Calculations on CH2OH* → CH2* + OH* on the Ni/Si-terminated NiSi(010) surface (b < a < c) with RPBE//rev-vdW-DF2 (remark: not checked against measurements) yield a reaction energy (each species adsorbed separately) of -1.41 eV.
Calculations on the reaction Ge2H6 → GeH3* + GeH3* (opening one of the surface's Si-O bonds) on dried amorphous SiO2, with strained, exposed Si and 1.4 free OH per nm² (1.45 nm² cell) with optB88-vdW//r2SCAN+rVV10 (remark: not checked against measurements; one patch of a glass that a learned potential made; the slab has a lower form) yield a reaction energy (from the separated reactants to the adsorbed products) of -0.70 eV.